Simulation summary

Calculations on ZrMnCuSi2 (I-4m2) with DFT (r2SCAN) yield a ρλ product along the least favorable axis of 47.0 ×10⁻¹⁶ Ω m². With DFT (r2SCAN), we obtain for ScZrAu (Cmcm) a ρλ product along the least favorable axis of 26.2 ×10⁻¹⁶ Ω m². With DFT (r2SCAN), we obtain for LaNiIrGe2 (P4/nmm, #129) a ρλ product along the least favorable axis of 57.9 ×10⁻¹⁶ Ω m². Calculations on SrCuAu4Al2 (R-3m, #166) with DFT (r2SCAN) yield a ρλ product along the least favorable axis of 36.2 ×10⁻¹⁶ Ω m². With DFT (r2SCAN), we obtain for Cu4Au (I4/m) a ρλ product along the least favorable axis of 8.82 ×10⁻¹⁶ Ω m². Calculations on Ti4Pd5Cu (P4/mmm) with DFT (r2SCAN) yield a ρλ product along the least favorable axis of 38.6 ×10⁻¹⁶ Ω m². With DFT (r2SCAN), we obtain for SrCaPdSi3 (Fmmm) a ρλ product along the least favorable axis of 60.0 ×10⁻¹⁶ Ω m². Calculations on HfZr2Pt9 (P4/mmm, #123) with DFT (r2SCAN) yield a ρλ product along the least favorable axis of 75.0 ×10⁻¹⁶ Ω m². With r²SCAN+rVV10, we obtain for V2MoTe6 (C2/m, #12) a ρλ product along the least favorable axis of 137 ×10⁻¹⁶ Ω m². With DFT (r2SCAN), we obtain for Pa9O2N14 (P-3) a ρλ product along the least favorable axis of 54.3 ×10⁻¹⁶ Ω m². With DFT (r2SCAN), we obtain for MgAg2Zn2Ga2 (C2/m) a ρλ product along the least favorable axis of 19.9 ×10⁻¹⁶ Ω m². Calculations on YVRu2 (P4/mmm, #123) with DFT (r2SCAN) yield a ρλ product along the least favorable axis of 14.4 ×10⁻¹⁶ Ω m² and a transport spin polarisation of 2 %. With DFT (r2SCAN), we obtain for Sc2Mn3Ru (P63/mmc) a ρλ product along the least favorable axis of 33.5 ×10⁻¹⁶ Ω m². Calculations on La2Rh5Zn2Sn (P4/mbm) with DFT (r2SCAN) yield a ρλ product along the least favorable axis of 27.6 ×10⁻¹⁶ Ω m². With r²SCAN+rVV10, we obtain for SrZrAs2 (R3m, #160) a ρλ product along the least favorable axis of 158 ×10⁻¹⁶ Ω m². Calculations on ZrTi3Mo2 (P4/mmm) with DFT (r2SCAN) yield a ρλ product along the least favorable axis of 15.7 ×10⁻¹⁶ Ω m².